Within r²SCAN, the Σ13 (31-40)[0001] symmetric tilt grain boundary in hcp Ru is found to have a shortest Ru-Ru distance of 2.40 Å.